DFT results

At the DFT-PBEsol level, YSc2In3N6 (Imm2) shows an E_rel (reference: P4mm ordering, 40% unlike pairs) of -0.384 meV/atom.